Calculated properties

## ZrCl₄ + SiH₂Cl₂ → Zr(SiHCl₂)Cl₃ + HCl (silylation, gas phase)
ωB97X-D3(BJ) results
remark: an atom bridges the metal and another atom in the product
r(Zr–Si) for the bond formed in the first product: 2.64 Å
BO_Mayer(Zr–Si) of the new bond in product 1: 0.79
q_Zr (Hirshfeld, product 1): 0.49 e